Computed values

* Ag5F3Cl2 (R-3m), at 3 GPa: r2SCAN calculated band gap 0.3 eV
* Mg4MnO5 (I4/mmm, No. 139), +2% biaxial strain parallel to (001): PBEsol cell parameter a 3.054 Å, cell length c 21.09 Å, mass density 3.919 g/cc, ⟨d_NN⟩ 2.090 Å, smallest first-neighbour distance of manganese 2.160 Å, longest Mn bond length in the first coordination shell 2.172 Å
* Pt4S3Se5 (P3m1, No. 156), (0001) biaxial strain, ε_∥ = +2.4%, ε_⊥ = 0: rev-vdW-DF2 D(E) averaged from about 0.4 eV below to about 0.4 eV above E_F 0.265 states/eV per atom, strain energy per atom 15.92 meV atom⁻¹, average in-plane stress (tensile positive) 5.261 GPa
* TiN (titanium nitride) (Fm-3m, No. 225), fixed InN cell: PET-OMAD-S (machine-learned potential) bulk modulus K 58 GPa [measured: unstrained TiN (rock-salt, Fm-3m): bulk modulus 318 GPa]
* GaIn6P7 (R3m, No. 160): HSE06 calculated minimum direct band gap 1.323 eV
* beta-Ge3N4 (P63/m), +3.6% uniaxial strain along [1-100], other dimensions held: PBEsol average electron effective mass 0.23 m_0
* GaAl6As7 (R3m, No. 160): PBEsol average electron effective mass 0.09 m_0
* ZrNb2C3 (P-3m1, No. 164): revPBE (remark: doubtful: it includes the strain energy of another functional's geometry) enthalpy of formation -0.7 eV/atom